{"formula": "MoCo2B4", "sg": "Immm", "xc": "RPBE", "remark": "not checked against measurements", "square of the intraband plasma energy along the a axis [eV²]": 13.4, "(ħω_p,b)² [eV²]": 18.5, "c-axis Drude plasma energy squared [eV²]": 10.2}